{"compound": "tetragonal CaMnMo2O8", "space_group": "I-4m2, #119", "method": "r²SCAN+U", "mean Bader charge (Ca) [e]": 1.65, "mean Bader charge (Mn) [e]": 1.65, "mean Bader charge (Mo) [e]": 2.74, "mean Bader charge (O) [e]": -1.10}
{"compound": "orthorhombic Sr6Ir(CN2)2N3", "space_group": "P21212, #18", "method": "r²SCAN", "mean Bader charge (Sr) [e]": 1.48, "mean Bader charge (Ir) [e]": -0.32, "mean Bader charge (C) [e]": 1.58, "mean Bader charge (N) [e]": -1.67}
{"compound": "tetragonal Zr2NbSi2", "space_group": "P4/mbm, #127", "method": "r²SCAN", "mean Bader charge (Zr) [e]": 1.35, "mean Bader charge (Nb) [e]": 0.31, "mean Bader charge (Si) [e]": -1.50}
{"compound": "monoclinic BaSrLa2Se4", "space_group": "P2/m, #10", "method": "r²SCAN+rVV10", "mean Bader charge (Ba) [e]": 1.28, "mean Bader charge (Sr) [e]": 1.44, "mean Bader charge (La) [e]": 1.64, "mean Bader charge (Se) [e]": -1.50}
{"compound": "monoclinic Zr5O2", "space_group": "C2/c, #15", "method": "r²SCAN", "mean Bader charge (Zr) [e]": 0.60, "mean Bader charge (O) [e]": -1.49}
{"compound": "Cu2HgSnTe2Se2", "space_group": "Fmm2", "method": "r²SCAN+rVV10", "mean Bader charge (Cu) [e]": 0.32, "mean Bader charge (Hg) [e]": 0.26, "mean Bader charge (Sn) [e]": 0.97, "mean Bader charge (Te) [e]": -0.32, "mean Bader charge (Se) [e]": -0.62}
{"compound": "hexagonal PrCuAl", "space_group": "P-62m, #189", "method": "r²SCAN", "mean Bader charge (Pr) [e]": 1.30, "mean Bader charge (Cu) [e]": -1.40, "mean Bader charge (Al) [e]": 0.10}
{"compound": "rhombohedral CoO", "space_group": "R-3m, #166", "method": "r²SCAN+U", "mean Bader charge (Co) [e]": 1.36, "mean Bader charge (O) [e]": -1.36}
{"compound": "K4Fe4(PO4)5", "space_group": "Cc", "method": "r²SCAN+U", "mean Bader charge (K) [e]": 0.89, "mean Bader charge (Fe) [e]": 1.89, "mean Bader charge (P) [e]": 3.88, "mean Bader charge (O) [e]": -1.53}
{"compound": "rhombohedral Mg2(BO3)F", "space_group": "R-3c, #167", "method": "r²SCAN", "mean Bader charge (Mg) [e]": 1.76, "mean Bader charge (B) [e]": 2.42, "mean Bader charge (O) [e]": -1.68, "mean Bader charge (F) [e]": -0.91}
{"compound": "orthorhombic LaCu5Ga2", "space_group": "Immm, #71", "method": "r²SCAN", "mean Bader charge (La) [e]": 1.54, "mean Bader charge (Cu) [e]": -0.26, "mean Bader charge (Ga) [e]": -0.12}
{"compound": "monoclinic Sc4N", "space_group": "C2/c, #15", "method": "r²SCAN", "mean Bader charge (Sc) [e]": 0.55, "mean Bader charge (N) [e]": -2.21}
{"compound": "tetragonal Sc2WFe5B2", "space_group": "P4/mbm, #127", "method": "r²SCAN", "mean Bader charge (Sc) [e]": 1.51, "mean Bader charge (W) [e]": -0.13, "mean Bader charge (Fe) [e]": -0.20, "mean Bader charge (B) [e]": -0.93}
{"compound": "hexagonal UIrAl", "space_group": "P-62m, #189", "method": "r²SCAN", "mean Bader charge (U) [e]": 1.42, "mean Bader charge (Ir) [e]": -2.97, "mean Bader charge (Al) [e]": 1.55}
{"compound": "monoclinic Ti8C4Bi", "space_group": "C2/m, #12", "method": "r²SCAN", "mean Bader charge (Ti) [e]": 1.27, "mean Bader charge (C) [e]": -2.24, "mean Bader charge (Bi) [e]": -1.21}
{"compound": "monoclinic ZrTa8Nb2", "space_group": "C2/m, #12", "method": "r²SCAN", "mean Bader charge (Zr) [e]": 0.93, "mean Bader charge (Ta) [e]": -0.15, "mean Bader charge (Nb) [e]": 0.13}
{"compound": "cubic YbPb3", "space_group": "Pm-3m, #221", "method": "r²SCAN", "mean Bader charge (Yb) [e]": 1.31, "mean Bader charge (Pb) [e]": -0.44}
{"compound": "Pb2O3", "space_group": "R-3c", "method": "r²SCAN", "mean Bader charge (Pb) [e]": 1.78, "mean Bader charge (O) [e]": -1.18}
{"compound": "triclinic AgMn(SeO4)2", "space_group": "P-1, #2", "method": "r²SCAN", "mean Bader charge (Ag) [e]": 0.78, "mean Bader charge (Mn) [e]": 1.92, "mean Bader charge (Se) [e]": 2.96, "mean Bader charge (O) [e]": -1.08}
{"compound": "Sc4C2Sb", "space_group": "Cmcm", "method": "r²SCAN", "mean Bader charge (Sc) [e]": 1.56, "mean Bader charge (C) [e]": -2.23, "mean Bader charge (Sb) [e]": -1.73}
{"compound": "double perovskite Sr2EuSbO6", "method": "r²SCAN", "mean Bader charge (Sr) [e]": 1.62, "mean Bader charge (Eu) [e]": 2.06, "mean Bader charge (Sb) [e]": 3.04, "mean Bader charge (O) [e]": -1.39}
{"compound": "tetragonal Zr4NbRu5", "space_group": "P4/mmm, #123", "method": "r²SCAN", "mean Bader charge (Zr) [e]": 1.55, "mean Bader charge (Nb) [e]": 1.15, "mean Bader charge (Ru) [e]": -1.47}
{"compound": "monoclinic C14H14O2S2", "space_group": "C2/c, #15", "method": "r²SCAN+rVV10", "mean Bader charge (C) [e]": 0.10, "mean Bader charge (H) [e]": 0.06, "mean Bader charge (O) [e]": -1.16, "mean Bader charge (S) [e]": 0.09}
{"compound": "monoclinic Ag2Au3Ga2", "space_group": "C2/m, #12", "method": "r²SCAN", "mean Bader charge (Ag) [e]": 0.13, "mean Bader charge (Au) [e]": -0.45, "mean Bader charge (Ga) [e]": 0.54}